Calculated properties

r2SCAN predicts that Ti5TaAl4 [P4/mmm] has an electrons per atom (filled shells, Ti 3d) of 3.0, a band centre from the Fermi level (filled shells, Ti 3d) of -1.50 eV, an electrons per atom (filled shells, Ta 5d) of 4.2, a band centre from the Fermi level (filled shells, Ta 5d) of -1.39 eV, an electrons per atom (filled shells, Al 3p) of 2.4 and a band centre from the Fermi level (filled shells, Al 3p) of -2.97 eV.
r2SCAN predicts that CoGa2Al6 [Immm] has an electrons per atom (filled shells, Co 3d) of 8.1, a band centre from the Fermi level (filled shells, Co 3d) of -1.97 eV, an electrons per atom (filled shells, Ga 4s) of 1.0, a band centre from the Fermi level (filled shells, Ga 4s) of -7.20 eV, an electrons per atom (filled shells, Ga 4p) of 2.6 and a band centre from the Fermi level (filled shells, Ga 4p) of -3.59 eV.
r²SCAN+rVV10 gives Pb₂Cs₂Te₂Se [C2/m] an electrons per atom (filled shells, Cs 5p) of 6.0, a band centre from the valence band top (filled shells, Cs 5p) of -9.36 eV, an electrons per atom (filled shells, Pb 6s) of 1.9, a band centre from the valence band top (filled shells, Pb 6s) of -8.07 eV, an electrons per atom (filled shells, Pb 6p) of 1.9 and an electrons per atom (filled shells, Te 5s) of 1.8.
r2SCAN predicts that AuPd₅Mn₂ [Pbam] has an electrons per atom (filled shells, Mn 3d) of 5.4, a band centre from the Fermi level (filled shells, Mn 3d) of -2.95 eV, an electrons per atom (filled shells, Pd 4d) of 9.4, a band centre from the Fermi level (filled shells, Pd 4d) of -2.54 eV, an electrons per atom (filled shells, Au 5d) of 9.7 and a band centre from the Fermi level (filled shells, Au 5d) of -4.50 eV.
r2SCAN gives Bi₃Fe₂ [R3̄c] an electrons per atom (filled shells, Fe 3d) of 6.7, a band centre from the Fermi level (filled shells, Fe 3d) of -2.93 eV, an electrons per atom (filled shells, Bi 6s) of 1.9, a band centre from the Fermi level (filled shells, Bi 6s) of -11.17 eV, an electrons per atom (filled shells, Bi 6p) of 3.4 and a band centre from the Fermi level (filled shells, Bi 6p) of -2.97 eV.
r²SCAN+rVV10 predicts that PbSrSe₂ [P4/mmm] has an electrons per atom (filled shells, Pb 6s) of 1.9, a band centre from the valence band top (filled shells, Pb 6s) of -7.39 eV, an electrons per atom (filled shells, Pb 6p) of 1.7, an electrons per atom (filled shells, Se 4p) of 5.0 and a band centre from the valence band top (filled shells, Se 4p) of -2.05 eV.
r2SCAN gives Pt₂Rh₂NiCo₄ [C2/m] an electrons per atom (filled shells, Pt 5d) of 9.0 and a band centre from the Fermi level (filled shells, Pt 5d) of -3.82 eV.
r²SCAN+U gives Np₂CdTl₃O₉ [P3̄m1] an electrons per atom (filled shells, Tl 6s) of 1.7, a band centre from the Fermi level (filled shells, Tl 6s) of -2.74 eV, an electrons per atom (filled shells, Tl 6p) of 0.5, a band centre from the Fermi level (filled shells, Tl 6p) of -2.82 eV, an electrons per atom (filled shells, Cd 4d) of 9.9 and a band centre from the Fermi level (filled shells, Cd 4d) of -6.39 eV.